Computed values

Ru(PF₃)₂ on Si-precovered (14.4 Si/nm²) Ru/Si-terminated CsCl-type RuSi(110), slab area 0.97 × 10⁻¹⁴ cm² per cell; rev-vdW-DF2 (remark: the surface itself rearranges; the layer rearranges into a higher form than its reference, and a lower one may exist); shortest Ru-Si distance (adsorbate Ru, surface Si): 2.33 Å; Ru–P bond length in the adsorbate: 2.24 Å; longest F–P bond in the adsorbed species: 1.59 Å